CCSD(T)//ωB97X-D3(BJ) predicts that the gas-phase dissociative ionization e⁻ + HfH(NMe2) → Hf(NMe2) + H⁺ + 2 e⁻ (remark: not checked against measurements; the spin-orbit correction may lower a closed shell slightly too much) has a minimum energy thermochemically required for the reaction at 0 K of 16.55 eV. r2SCAN-D4//ωB97X-D3(BJ) gives the gas-phase dissociative ionization e⁻ + TaEtCl3 → TaCl3⁺ + C2H5 + 2 e⁻ (remark: not checked against measurements) a minimum energy thermochemically required for the reaction at 0 K of 10.06 eV. PBE0-D3(BJ)//ωB97X-D3(BJ) predicts that the gas-phase dissociative electron attachment e⁻ + GaH2(NHtBu) → GaH2⁻ + NHtBu (remark: not checked against measurements) has a minimum energy thermochemically required for the reaction at 0 K of 2.47 eV. B2GP-PLYP-D3(BJ)//ωB97X-D3(BJ) gives the gas-phase dissociative electron attachment e⁻ + PhSH → C6H5S⁻ (SMILES [S]c1ccccc1) + H (parent molecule: benzenethiol) (remark: not checked against measurements) a minimum energy thermochemically required for the reaction at 0 K of 1.01 eV. B2GP-PLYP-D3(BJ)//ωB97X-D3(BJ) gives the gas-phase electron-impact dissociative ionization e + CoClBr → CoBr⁺ + Cl + 2e (remark: not checked against measurements) a minimum energy thermochemically required for the reaction at 0 K of 12.69 eV. CCSD(T)//ωB97X-D3(BJ) gives the gas-phase electron-impact dissociative ionization e + SiF₂Br₂ → SiFBr₂⁺ + F + 2e (remark: not checked against measurements) a minimum energy thermochemically required for the reaction at 0 K of 14.57 eV. ωB97M-V//ωB97X-D3(BJ) gives electron-impact ion-pair formation from gas-phase RuF(CO) producing RuF⁻ and CO⁺ (remark: not checked against measurements) a minimum energy thermochemically required for the reaction at 0 K of 14.76 eV. PBE0-D3(BJ)//ωB97X-D3(BJ) predicts that the PF₃⁺ + RuH₂(PF₃) + 2e⁻ fragmentation channel of gas-phase RuH₂(PF₃)₂ under electron impact (remark: not checked against measurements) has a minimum energy thermochemically required for the reaction at 0 K of 12.94 eV. PBE0-D3(BJ)//ωB97X-D3(BJ) predicts that the gas-phase dissociative electron attachment e⁻ + ZrCpF2 → ZrCpF⁻ + F (remark: not checked against measurements; a ground state's spin is unsure) has a minimum energy thermochemically required for the reaction at 0 K of 5.89 eV. B2GP-PLYP-D3(BJ)//ωB97X-D3(BJ) gives dissociative electron capture by gaseous TaO(OH) to form the TaO⁻ anion and neutral OH (remark: not checked against measurements; spin-contaminated) a minimum energy thermochemically required for the reaction at 0 K of 4.29 eV. CCSD(T)//ωB97X-D3(BJ) predicts that the gas-phase dissociative electron attachment e⁻ + MoMe(CO)2 → Mo(CO)2 + CH3⁻ (remark: not checked against measurements; some of this molecule's thresholds have a large triples correction; a ground state's spin is unsure) has a minimum energy thermochemically required for the reaction at 0 K of 2.52 eV. ωB97M-V//ωB97X-D3(BJ) predicts that the gas-phase dissociative ionization e⁻ + ZnCl2(AsH3) → ZnCl2⁺ + AsH3 + 2 e⁻ (remark: not checked against measurements) has a minimum energy thermochemically required for the reaction at 0 K of 12.01 eV. r2SCAN-D4//ωB97X-D3(BJ) gives the gas-phase dissociative ionization e⁻ + Si(NMe2)(OEt) → Si(OEt)⁺ + NMe2 + 2 e⁻ (remark: not checked against measurements) a minimum energy thermochemically required for the reaction at 0 K of 9.96 eV. r2SCAN-D4//ωB97X-D3(BJ) gives the gas-phase dissociative electron attachment e⁻ + SiF3(OSiH3) → SiF2(OSiH3) + F⁻ (remark: not checked against measurements) a minimum energy thermochemically required for the reaction at 0 K of 3.58 eV. PBE0-D3(BJ)//ωB97X-D3(BJ) predicts that the gas-phase dissociative electron attachment e⁻ + SiH(NHtBu) → SiH⁻ + NHtBu (remark: not checked against measurements) has a minimum energy thermochemically required for the reaction at 0 K of 2.87 eV. B2GP-PLYP-D3(BJ)//ωB97X-D3(BJ) gives the gas-phase ion-pair formation e⁻ + AlMe2Cl → AlMe2⁺ + Cl⁻ + e⁻ (remark: not checked against measurements) a minimum energy thermochemically required for the reaction at 0 K of 7.82 eV.